## Ti5Mo (space group P-3m1), on the lattice of V5Mo
DFT (PBEsol) results
density of states within about 0.2 eV of the Fermi level: 1.494 states/eV per atom
shear modulus (Hill average): 20.92 GPa
Young's modulus (Hill average): 61.00 GPa
elastic constant C11: 268.1 GPa
elastic constant C12: 238.6 GPa
elastic constant C13: 218.8 GPa

## Ta₅Cr₂ (space group R3̄m, rhombohedral)
optPBE-vdW results
density of states within about 0.2 eV of the Fermi level: 1.129 states/eV per atom